Relaxed structures from a DFT study of interstitial Zn at the Ga core of the Lomer edge dislocation in GaP (F-43m)

They can include metastable forms and reference structures, such as a clean host or a free molecule. Learned potentials proposed many of the starting structures, and made any amorphous part.

The defect in the dipole's cell (Ga280P280Zn, charge +2), relaxed in r2SCAN:
561
Lattice="19.1433 -19.3605 -1.9294 19.1434 19.3605 1.9258 0 0 15.4207" pbc="T T T"
Ga 19.124 -17.3 0
P 17.336 -15.858 0
P 21.117 -15.903 -0.001
Ga 19.647 -11.764 -0.001
Ga 23.48 -11.798 -0.003
Ga 15.903 -11.663 0.002
Ga 12.144 -11.499 0.003
P 25.486 -10.461 -0.005
P 21.586 -10.383 -0.002
P 14.074 -10.25 0.003
P 17.814 -10.326 0.001
P 10.207 -10.243 0.004
Ga 8.29 -6.412 0.005
Ga 12.125 -6.417 0.004
Ga 15.884 -6.309 0.001
Ga 19.614 -6.231 -0.001
Ga 23.465 -6.215 -0.003
Ga 27.387 -6.132 -0.005
Ga 31.32 -6.132 -0.005
P 10.21 -5.159 0.004
P 6.466 -5.005 0.005
P 13.959 -5.02 0.002
P 17.678 -4.85 -0.001
P 21.486 -4.833 -0.002
P 25.367 -4.776 -0.003
P 33.34 -4.775 -0.003
P 29.354 -4.661 -0.004
Ga 11.592 -1.265 0.04
Ga 15.269 -0.877 -0.01
Ga 5.22 -0.807 -0.005
Ga 1.421 -0.719 -0.001
Ga 19.015 -0.732 -0.002
Ga 22.866 -0.675 -0.002
Ga 35.846 -0.671 -0.003
Ga 26.799 -0.576 -0.002
Ga 31.91 -0.575 -0.003
Ga 8.861 -1.164 0.056
Zn 10.422 0.868 0.835
P 9.876 2.959 1.831
P 18.762 -18.645 1.928
Ga 17.568 -14.501 1.928
Ga 21.37 -14.544 1.929
P 23.378 -13.186 1.93
P 19.525 -13.127 1.929
P 15.828 -12.983 1.93
Ga 10.207 -8.957 1.932
Ga 14.07 -8.962 1.931
Ga 17.825 -8.991 1.929
Ga 21.603 -8.998 1.927
Ga 25.488 -9.029 1.923
P 8.274 -7.693 1.933
P 12.142 -7.696 1.934
P 15.947 -7.616 1.931
P 19.696 -7.592 1.929
P 23.537 -7.618 1.925
P 27.421 -7.572 1.922
Ga 10.207 -3.902 1.935
Ga 6.56 -3.701 1.928
Ga 13.877 -3.736 1.935
Ga 17.52 -3.514 1.934
Ga 21.32 -3.464 1.928
Ga 25.244 -3.378 1.925
Ga 33.468 -3.376 1.925
Ga 29.356 -3.228 1.925
P 15.547 -2.162 1.947
P 4.893 -2.128 1.934
P 19.319 -2.075 1.93
P 23.169 -2.036 1.927
P 35.542 -2.034 1.925
P 27.165 -1.929 1.926
P 31.544 -1.928 1.925
Ga 7.614 1.895 1.937
Ga 3.785 2.017 1.931
Ga 16.681 1.999 1.936
Ga 20.45 2.056 1.929
Ga 24.201 2.121 1.928
Ga 34.507 2.122 1.926
Ga 27.707 2.58 1.928
Ga 30.999 2.58 1.927
P 5.827 3.382 1.924
P 14.618 3.405 1.928
P 18.459 3.464 1.929
P 22.229 3.505 1.928
P 25.77 3.782 1.928
P 32.935 3.782 1.928
P 29.352 4.129 1.928
Ga 8.26 7.418 1.918
Ga 12.139 7.406 1.918
Ga 16.069 7.565 1.927
Ga 19.91 7.6 1.928
Ga 23.654 7.701 1.928
Ga 27.413 7.862 1.929
P 10.204 8.87 1.922
P 14.06 8.891 1.924
P 17.968 8.975 1.927
P 21.744 9.037 1.928
P 25.484 9.112 1.929
Ga 16.099 13.148 1.926
Ga 19.955 13.14 1.927
Ga 23.683 13.065 1.928
P 18.079 14.531 1.926
P 21.891 14.523 1.927
P 11.976 -2.455 1.977
P 8.47 -2.423 1.964
Ga 13.226 1.61 1.968
P 25.492 -10.466 3.846
P 7.365 0.524 3.85
P 8.232 5.946 3.836
P 12.159 5.928 3.832
Ga 10.208 10.321 3.85
Ga 19.15 -17.299 3.855
P 17.353 -15.86 3.856
P 21.163 -15.912 3.855
Ga 19.648 -11.763 3.857
Ga 23.482 -11.796 3.856
Ga 15.904 -11.661 3.858
Ga 12.144 -11.498 3.859
P 21.587 -10.382 3.856
P 17.814 -10.325 3.858
P 10.207 -10.242 3.861
P 14.074 -10.249 3.86
Ga 8.29 -6.407 3.861
Ga 12.123 -6.412 3.862
Ga 15.883 -6.309 3.862
Ga 19.614 -6.231 3.859
Ga 23.466 -6.215 3.853
Ga 27.388 -6.133 3.851
Ga 31.321 -6.132 3.851
P 10.209 -5.154 3.869
P 6.465 -5.002 3.858
P 13.961 -5.02 3.869
P 17.679 -4.852 3.865
P 21.487 -4.834 3.856
P 25.368 -4.776 3.853
P 33.34 -4.775 3.852
P 29.354 -4.662 3.852
Ga 11.422 -1.164 3.865
Ga 8.984 -1.133 3.865
Ga 5.276 -0.789 3.864
Ga 15.204 -0.85 3.896
Ga 1.434 -0.717 3.858
Ga 19.003 -0.728 3.861
Ga 22.863 -0.674 3.856
Ga 35.851 -0.671 3.854
Ga 26.798 -0.576 3.854
Ga 31.912 -0.574 3.854
P 13.1 0.445 3.936
P 3.478 0.668 3.859
P 16.956 0.657 3.868
P 20.808 0.713 3.859
P 24.677 0.789 3.856
P 34.032 0.789 3.854
P 28.234 1.3 3.855
P 30.472 1.301 3.855
Ga 10.178 4.415 3.885
Ga 6.106 4.728 3.864
Ga 14.29 4.736 3.891
Ga 18.187 4.819 3.864
Ga 21.991 4.861 3.858
Ga 25.665 5.101 3.857
Ga 33.037 5.101 3.856
Ga 29.351 5.374 3.856
P 16.171 6.171 3.86
P 20.032 6.235 3.858
P 23.731 6.379 3.857
P 27.421 6.583 3.857
P 31.281 6.583 3.857
Ga 14.069 10.33 3.852
Ga 17.959 10.366 3.855
Ga 21.737 10.376 3.855
Ga 25.489 10.402 3.857
P 16.022 11.742 3.853
P 12.139 11.789 3.851
P 19.866 11.774 3.855
P 23.616 11.752 3.856
Ga 18.253 15.904 3.855
Ga 22.067 15.872 3.857
P 20.252 17.294 3.855
P 18.772 -18.644 5.782
Ga 17.574 -14.501 5.783
Ga 21.383 -14.545 5.781
P 23.397 -13.198 5.779
P 19.533 -13.13 5.783
P 15.831 -12.984 5.786
Ga 10.206 -8.953 5.788
Ga 14.068 -8.959 5.788
Ga 17.824 -8.99 5.787
Ga 21.603 -8.997 5.784
Ga 25.492 -9.032 5.776
P 8.274 -7.688 5.79
P 12.141 -7.692 5.792
P 15.946 -7.616 5.79
P 19.696 -7.591 5.787
P 23.539 -7.619 5.78
P 27.423 -7.573 5.777
Ga 10.206 -3.861 5.787
Ga 6.574 -3.69 5.782
Ga 13.844 -3.704 5.789
Ga 17.506 -3.503 5.796
Ga 21.314 -3.46 5.784
Ga 25.242 -3.377 5.781
Ga 33.47 -3.376 5.78
Ga 29.356 -3.228 5.78
P 8.457 -2.397 5.782
P 11.965 -2.407 5.788
P 15.537 -2.155 5.82
P 4.899 -2.124 5.787
P 19.313 -2.072 5.789
P 23.165 -2.035 5.784
P 35.544 -2.034 5.781
P 27.164 -1.928 5.782
P 31.545 -1.928 5.781
Ga 7.813 1.829 5.784
Ga 12.588 1.859 5.81
Ga 3.854 2.016 5.784
Ga 16.568 2.014 5.791
Ga 20.414 2.061 5.785
Ga 24.189 2.123 5.784
Ga 34.517 2.123 5.781
Ga 27.704 2.58 5.783
Ga 31.001 2.581 5.783
P 10.209 2.948 5.781
P 5.963 3.335 5.782
P 14.456 3.333 5.791
P 18.398 3.448 5.786
P 22.208 3.501 5.785
P 25.764 3.781 5.784
P 32.941 3.781 5.783
P 29.352 4.128 5.784
Ga 8.267 7.407 5.774
Ga 12.14 7.4 5.772
Ga 16.075 7.567 5.787
Ga 19.913 7.602 5.786
Ga 23.656 7.702 5.785
Ga 27.414 7.863 5.785
P 10.207 8.867 5.772
P 14.062 8.889 5.775
P 17.972 8.979 5.784
P 21.746 9.039 5.784
P 25.485 9.114 5.786
Ga 16.099 13.147 5.782
Ga 19.955 13.14 5.784
Ga 23.685 13.066 5.782
P 18.078 14.53 5.782
P 21.891 14.522 5.785
Ga 19.154 -17.298 7.709
P 17.356 -15.861 7.71
P 21.169 -15.913 7.708
Ga 19.649 -11.763 7.71
Ga 23.488 -11.802 7.705
Ga 15.903 -11.661 7.713
Ga 12.143 -11.497 7.714
P 25.493 -10.464 7.704
P 21.591 -10.387 7.708
P 17.814 -10.326 7.714
P 10.207 -10.239 7.716
P 14.073 -10.248 7.716
Ga 8.294 -6.395 7.714
Ga 12.117 -6.399 7.716
Ga 15.873 -6.299 7.715
Ga 19.608 -6.226 7.714
Ga 23.463 -6.213 7.706
Ga 27.388 -6.133 7.705
Ga 31.321 -6.133 7.705
P 10.207 -5.137 7.715
P 6.464 -4.999 7.712
P 13.953 -5.008 7.718
P 17.672 -4.847 7.721
P 21.483 -4.832 7.71
P 25.366 -4.776 7.707
P 33.34 -4.775 7.707
P 29.354 -4.662 7.706
Ga 8.993 -1.164 7.718
Ga 11.414 -1.164 7.717
Ga 5.299 -0.785 7.711
Ga 15.115 -0.783 7.721
Ga 1.447 -0.714 7.711
Ga 18.973 -0.716 7.712
Ga 22.851 -0.671 7.71
Ga 35.856 -0.67 7.708
Ga 26.794 -0.575 7.709
Ga 31.913 -0.574 7.708
P 7.406 0.519 7.712
P 13.005 0.519 7.718
P 3.499 0.671 7.711
P 16.918 0.668 7.715
P 20.789 0.716 7.712
P 24.669 0.789 7.711
P 34.036 0.79 7.708
P 28.232 1.3 7.71
P 30.472 1.3 7.71
Ga 10.209 4.454 7.7
Ga 6.138 4.721 7.707
Ga 14.277 4.728 7.715
Ga 18.178 4.819 7.713
Ga 21.986 4.862 7.712
Ga 25.664 5.102 7.712
Ga 33.039 5.101 7.711
Ga 29.351 5.374 7.711
P 8.245 5.959 7.699
P 12.17 5.961 7.704
P 16.164 6.164 7.71
P 20.027 6.233 7.712
P 23.729 6.378 7.712
P 27.421 6.583 7.713
P 31.282 6.583 7.712
Ga 10.21 10.318 7.704
Ga 14.069 10.328 7.705
Ga 17.96 10.367 7.712
Ga 21.739 10.378 7.712
Ga 25.491 10.405 7.713
P 16.022 11.741 7.708
P 12.139 11.788 7.706
P 19.867 11.775 7.712
P 23.617 11.754 7.711
Ga 18.255 15.905 7.71
Ga 22.073 15.878 7.712
P 20.255 17.295 7.711
P 18.77 -18.644 9.636
Ga 17.573 -14.501 9.637
Ga 21.381 -14.545 9.633
P 23.394 -13.196 9.632
P 19.532 -13.131 9.636
P 15.83 -12.985 9.639
Ga 14.063 -8.955 9.642
Ga 17.818 -8.985 9.64
Ga 21.601 -8.998 9.633
Ga 25.485 -9.024 9.627
Ga 10.205 -8.949 9.643
P 8.275 -7.681 9.644
P 12.138 -7.685 9.644
P 15.939 -7.608 9.645
P 19.694 -7.593 9.637
P 23.534 -7.615 9.632
P 27.421 -7.571 9.632
Ga 10.207 -3.859 9.642
Ga 6.571 -3.697 9.643
Ga 13.842 -3.7 9.644
Ga 17.485 -3.482 9.64
Ga 21.306 -3.457 9.637
Ga 25.238 -3.377 9.635
Ga 33.47 -3.376 9.635
Ga 29.355 -3.228 9.634
P 8.449 -2.409 9.645
P 11.966 -2.408 9.643
P 4.902 -2.124 9.636
P 15.511 -2.125 9.642
P 19.303 -2.066 9.638
P 23.159 -2.034 9.637
P 35.545 -2.033 9.635
P 27.161 -1.928 9.636
P 31.545 -1.928 9.635
Ga 7.838 1.848 9.627
Ga 12.564 1.855 9.632
Ga 3.864 2.019 9.635
Ga 16.549 2.023 9.636
Ga 20.406 2.064 9.638
Ga 24.185 2.123 9.638
Ga 34.519 2.123 9.636
Ga 27.703 2.58 9.638
Ga 31 2.58 9.638
P 10.206 2.977 9.622
P 5.972 3.338 9.633
P 14.439 3.336 9.636
P 18.39 3.448 9.639
P 22.204 3.5 9.639
P 25.762 3.78 9.638
P 32.941 3.779 9.638
P 29.351 4.128 9.638
Ga 8.269 7.412 9.627
Ga 12.146 7.415 9.632
Ga 16.072 7.562 9.636
Ga 19.913 7.602 9.639
Ga 23.655 7.703 9.64
Ga 27.414 7.865 9.64
P 10.208 8.873 9.632
P 14.067 8.896 9.635
P 17.97 8.976 9.638
P 21.747 9.041 9.641
P 25.485 9.115 9.642
Ga 16.099 13.146 9.637
Ga 19.958 13.142 9.638
Ga 23.689 13.069 9.638
P 18.079 14.53 9.637
P 21.893 14.525 9.638
Ga 11.407 -1.133 11.539
Ga 10.205 4.452 11.536
Ga 19.145 -17.3 11.564
P 17.35 -15.86 11.564
P 21.157 -15.91 11.561
Ga 19.645 -11.763 11.562
Ga 23.478 -11.794 11.554
Ga 15.902 -11.662 11.566
Ga 12.143 -11.498 11.567
P 25.48 -10.452 11.553
P 21.583 -10.382 11.56
P 17.812 -10.326 11.565
P 10.206 -10.241 11.568
P 14.072 -10.249 11.567
Ga 8.293 -6.397 11.573
Ga 12.118 -6.401 11.574
Ga 15.869 -6.296 11.574
Ga 19.609 -6.228 11.562
Ga 23.463 -6.214 11.561
Ga 27.386 -6.132 11.56
Ga 31.321 -6.132 11.561
P 10.207 -5.137 11.571
P 6.474 -4.985 11.587
P 13.947 -4.999 11.579
P 17.672 -4.848 11.558
P 21.482 -4.833 11.562
P 25.365 -4.776 11.562
P 33.341 -4.775 11.562
P 29.353 -4.662 11.562
Ga 8.991 -1.142 11.55
Ga 5.29 -0.785 11.557
Ga 15.121 -0.781 11.558
Ga 1.443 -0.715 11.564
Ga 18.976 -0.717 11.564
Ga 22.851 -0.671 11.564
Ga 35.855 -0.67 11.562
Ga 26.794 -0.575 11.564
Ga 31.913 -0.574 11.563
P 7.394 0.525 11.552
P 13.011 0.529 11.56
P 3.493 0.672 11.562
P 16.921 0.671 11.562
P 20.79 0.716 11.565
P 24.669 0.789 11.565
P 34.035 0.789 11.563
P 28.232 1.3 11.565
P 30.471 1.3 11.565
Ga 6.135 4.725 11.555
Ga 14.275 4.731 11.552
Ga 18.177 4.819 11.563
Ga 21.986 4.861 11.565
Ga 25.663 5.101 11.565
Ga 33.038 5.1 11.565
Ga 29.351 5.373 11.566
P 8.242 5.962 11.558
P 12.167 5.96 11.561
P 16.163 6.165 11.564
P 20.026 6.232 11.566
P 23.728 6.378 11.566
P 27.42 6.582 11.566
P 31.281 6.582 11.566
Ga 10.209 10.322 11.56
Ga 14.069 10.33 11.564
Ga 17.961 10.366 11.564
Ga 21.744 10.383 11.568
Ga 25.493 10.409 11.568
P 16.023 11.742 11.565
P 12.14 11.789 11.563
P 19.867 11.775 11.565
P 23.622 11.762 11.572
Ga 18.257 15.906 11.564
Ga 22.075 15.88 11.564
P 20.257 17.296 11.564
P 18.753 -18.644 13.491
Ga 17.566 -14.501 13.492
Ga 21.365 -14.544 13.489
P 23.37 -13.183 13.482
P 19.522 -13.127 13.49
P 15.826 -12.983 13.494
Ga 10.206 -8.957 13.497
Ga 14.068 -8.962 13.495
Ga 17.824 -8.991 13.493
Ga 21.601 -8.998 13.489
Ga 25.487 -9.027 13.486
P 8.274 -7.691 13.496
P 12.141 -7.695 13.495
P 15.946 -7.617 13.494
P 19.695 -7.591 13.491
P 23.535 -7.617 13.489
P 27.42 -7.571 13.488
Ga 10.202 -3.882 13.507
Ga 6.583 -3.673 13.521
Ga 13.845 -3.698 13.513
Ga 17.511 -3.509 13.485
Ga 21.314 -3.462 13.49
Ga 25.241 -3.378 13.49
Ga 33.469 -3.376 13.49
Ga 29.355 -3.228 13.489
P 8.49 -2.373 13.509
P 11.942 -2.4 13.473
P 15.539 -2.153 13.464
P 4.893 -2.126 13.483
P 19.313 -2.073 13.488
P 23.165 -2.036 13.49
P 35.543 -2.034 13.489
P 27.163 -1.929 13.49
P 31.544 -1.928 13.49
Ga 7.787 1.837 13.473
Ga 12.594 1.881 13.454
Ga 3.844 2.016 13.488
Ga 16.571 2.015 13.484
Ga 20.415 2.061 13.492
Ga 24.188 2.122 13.493
Ga 34.515 2.122 13.491
Ga 27.703 2.58 13.493
Ga 31 2.58 13.492
P 10.193 2.962 13.483
P 5.949 3.344 13.487
P 14.461 3.342 13.485
P 18.399 3.45 13.492
P 22.208 3.501 13.493
P 25.763 3.78 13.493
P 32.939 3.78 13.492
P 29.351 4.128 13.493
Ga 8.251 7.432 13.471
Ga 12.137 7.406 13.492
Ga 16.072 7.567 13.488
Ga 19.912 7.602 13.491
Ga 23.655 7.702 13.493
Ga 27.413 7.863 13.493
P 10.203 8.873 13.488
P 14.06 8.892 13.493
P 17.97 8.978 13.492
P 21.746 9.039 13.493
P 25.485 9.114 13.493
Ga 16.1 13.148 13.492
Ga 19.957 13.14 13.492
Ga 23.695 13.076 13.504
P 18.08 14.531 13.492
P 21.892 14.523 13.49
P 7.294 0.544 15.42
P 13.15 0.489 15.364
P 3.455 0.676 15.418
P 16.973 0.669 15.414
P 20.813 0.715 15.419
P 24.679 0.789 15.42
P 34.028 0.789 15.418
P 28.234 1.3 15.42
P 30.471 1.3 15.42
Ga 10.113 4.471 15.363
Ga 6.099 4.736 15.405
Ga 14.273 4.74 15.387
Ga 18.182 4.819 15.415
Ga 21.989 4.861 15.42
Ga 25.664 5.101 15.421
Ga 33.035 5.1 15.42
Ga 29.35 5.374 15.42
P 12.14 5.936 15.423
P 8.199 5.99 15.396
P 16.163 6.17 15.417
P 20.029 6.235 15.419
P 23.729 6.379 15.42
P 27.42 6.583 15.421
P 31.28 6.583 15.421
Ga 10.207 10.322 15.415
Ga 14.069 10.33 15.418
Ga 17.959 10.366 15.42
Ga 21.737 10.377 15.421
Ga 25.49 10.402 15.422
P 16.022 11.742 15.42
P 12.139 11.789 15.418
P 19.866 11.774 15.42
P 23.616 11.751 15.423
Ga 18.255 15.904 15.419
Ga 22.069 15.872 15.416
P 20.254 17.294 15.417
